Computed values

compound; space group; functional; magnitude of the Ir spin magnetic moment with spin-orbit coupling [μB]
MgZn2IrO6; R3; r2SCAN meta-GGA; 0.98